Simulation summary

Compound  Space group  Method  Result
YPd4In3  P4/mmm  r2SCAN  states at the Fermi level per eV per atom of its element (Y 4d) 0.61; states at the Fermi level per eV per atom of its element (Pd 4d) 0.22; states at the Fermi level per eV per atom of its element (In 5s) 0.084; states at the Fermi level per eV per atom of its element (In 5p) 0.39
MgMn2Ni9  P4/mmm  r2SCAN  states at the Fermi level per eV per atom of its element (Mn 3d) 0.28; states at the Fermi level per eV per atom of its element (Ni 3d) 0.51
Ag12Au3Ga  P4/mmm  r2SCAN  states at the Fermi level per eV per atom of its element (Ag 4d) 0.046; states at the Fermi level per eV per atom of its element (Au 5d) 0.064; states at the Fermi level per eV per atom of its element (Ga 4s) 0.10; states at the Fermi level per eV per atom of its element (Ga 4p) 0.53
Sc2Pd9Pt  P4/mmm  r2SCAN  states at the Fermi level per eV per atom of its element (Sc 3d) 0.20; states at the Fermi level per eV per atom of its element (Pd 4d) 0.66; states at the Fermi level per eV per atom of its element (Pt 5d) 0.85
Zn17In2  R-3m  r2SCAN  states at the Fermi level per eV per atom of its element (Zn 3d) 0.007; states at the Fermi level per eV per atom of its element (In 5s) 0.13; states at the Fermi level per eV per atom of its element (In 5p) 0.24
La2YAu2Zn2Si4  Immm  r2SCAN  states at the Fermi level per eV per atom of its element (La 5d) 0.66; states at the Fermi level per eV per atom of its element (La 4f) 0.079; states at the Fermi level per eV per atom of its element (Y 4d) 0.93; states at the Fermi level per eV per atom of its element (Au 5d) 0.11; states at the Fermi level per eV per atom of its element (Zn 3d) 0.017; states at the Fermi level per eV per atom of its element (Si 3p) 0.21
triuranium disilicide  P4/mbm  r2SCAN  states at the Fermi level per eV per atom of its element (U 6d) 0.61; states at the Fermi level per eV per atom of its element (U 5f) 1.15; states at the Fermi level per eV per atom of its element (Si 3p) 0.19
MgMnCo  P4mm  r2SCAN  states at the Fermi level per eV per atom of its element (Mn 3d) 0.54; states at the Fermi level per eV per atom of its element (Co 3d) 0.66
Pt2CrS6  C2/m  r²SCAN+rVV10  states at the Fermi level per eV per atom of its element (Pt 5d) 0.17; states at the Fermi level per eV per atom of its element (Cr 3d) 0.47; states at the Fermi level per eV per atom of its element (S 3p) 0.39
Rh3Ir  Cmmm  r2SCAN  states at the Fermi level per eV per atom of its element (Rh 4d) 1.14; states at the Fermi level per eV per atom of its element (Ir 5d) 1.04
Y2MgFe2  P4/mbm  r2SCAN  states at the Fermi level per eV per atom of its element (Y 4d) 0.59; states at the Fermi level per eV per atom of its element (Fe 3d) 0.44
La6CoNiIn2  P-1  r2SCAN  states at the Fermi level per eV per atom of its element (La 5d) 0.71; states at the Fermi level per eV per atom of its element (La 4f) 0.11; states at the Fermi level per eV per atom of its element (Co 3d) 0.29; states at the Fermi level per eV per atom of its element (Ni 3d) 0.14; states at the Fermi level per eV per atom of its element (In 5s) 0.010; states at the Fermi level per eV per atom of its element (In 5p) 0.88
Cu2AlGeTe4  I-42m  r²SCAN+rVV10  states at the Fermi level per eV per atom of its element (Cu 3d) 0.14; states at the Fermi level per eV per atom of its element (Al 3p) 0.11; states at the Fermi level per eV per atom of its element (Ge 4s) 0.42; states at the Fermi level per eV per atom of its element (Ge 4p) 0.092; states at the Fermi level per eV per atom of its element (Te 5s) 0.018; states at the Fermi level per eV per atom of its element (Te 5p) 0.39
Ba2Pd4Sb3P  P-4m2  r2SCAN  states at the Fermi level per eV per atom of its element (Ba 5d) 0.46; states at the Fermi level per eV per atom of its element (Pd 4d) 0.37; states at the Fermi level per eV per atom of its element (Sb 5s) 0.036; states at the Fermi level per eV per atom of its element (Sb 5p) 0.67; states at the Fermi level per eV per atom of its element (P 3p) 0.46
WCrIr2  I4/mmm  r2SCAN  states at the Fermi level per eV per atom of its element (W 5d) 0.59; states at the Fermi level per eV per atom of its element (Cr 3d) 0.85; states at the Fermi level per eV per atom of its element (Ir 5d) 0.37
La4SiTe3  I4/mmm  r²SCAN+rVV10  states at the Fermi level per eV per atom of its element (La 5d) 0.64; states at the Fermi level per eV per atom of its element (La 4f) 0.12; states at the Fermi level per eV per atom of its element (Si 3p) 0.17; states at the Fermi level per eV per atom of its element (Te 5s) 0.003; states at the Fermi level per eV per atom of its element (Te 5p) 0.055